DFT results

HSE06 with spin-orbit coupling run on O28 Pb9 Ti5 (P-1) finished: calculated energy band gap = 2.4 eV
r²SCAN run on B2 Ca7 (C2/m) finished: calculated energy band gap = 0.0 eV
HSE run on Ag2 Mn1 Sn1 Te4 (I-42m) finished: calculated energy band gap = 0.8 eV
r2SCAN+rVV10 run on Pb1 Pt1 Se1 (P213) finished: calculated energy band gap = 0.0 eV
HSE run on cubic CaZrF6 finished: calculated energy band gap = 9.2 eV
HSE run on Cd3 S2 Se1 (Fdd2) finished: calculated energy band gap = 1.9 eV
r2SCAN+rVV10 run on S1 Sb4 Se5 (P-1) finished: calculated energy band gap = 1.2 eV
r2SCAN+rVV10 run on Mg1 N1 P1 S2 (P-3) finished: calculated energy band gap = 0.6 eV
r²SCAN run on In3 N8 Nb3 W3 (P3), spin-restricted finished: calculated energy band gap = 0.0 eV
r²SCAN run on Au1 Fe1 Ni2 (P-1) finished: calculated energy band gap = 0.0 eV
r²SCAN run on Cu1 O6 Pt2 Sc1 (P2) finished: calculated energy band gap = 0.5 eV
GW (G0W0 from r2SCAN) run on forsterite (Mg2SiO4) (Pnma) finished: calculated energy band gap = 8.4 eV; vs observed: band gap 8.4 eV (forsterite, single crystal)
HSE run on Al2 Ga2 Mn2 Se1 Te7 (Pm) finished: calculated energy band gap = 1.2 eV
r²SCAN run on Ni4 Sb3 Te2 (P-6m2) finished: calculated energy band gap = 0.0 eV
HSE run on Ca4 F16 Pd3 Rh1 (P-1) finished: calculated energy band gap = 2.6 eV
r²SCAN run on Cu2 Mn6 Ti3 Zr1 (P3m1) finished: calculated energy band gap = 0.0 eV